Computed values

- alpha-aluminum(III) oxide, complex of a magnesium-on-aluminum substitution and a hafnium-on-aluminum substitution, charge +1, spin 1/2, about C1 symmetry, nucleus: Al with 6 O at 1.85 to 1.95 Å, 3.28 Å from the atom with the most spin: DD-PBE0 on HSE06 geometries (remark: the isotropic part lacks core polarization) isotropic ²⁷Al HFCC -8.83 MHz, ²⁷Al anisotropic hyperfine constant b (A∥ = a + 2b) 0.59 MHz
- AlN (aluminium nitride), complex of a hafnium-on-aluminum substitution and a beryllium-on-aluminum substitution, charge -1, spin 1/2, about C1 symmetry, nucleus: Al with 4 N at 1.87 to 1.92 Å, 2.97 Å from the atom with the most spin: r2SCAN on HSE06 geometries (remark: the isotropic part lacks core polarization) isotropic ²⁷Al HFCC 4.30 MHz, ²⁷Al anisotropic hyperfine constant b (A∥ = a + 2b) 6.13 MHz